1. amorphous SiO2-HfO2-Al2O3 (molar ratio 46:39.1:14.9): DFT-r2SCAN (remark: a learned potential made the glass) DC dielectric constant 8.251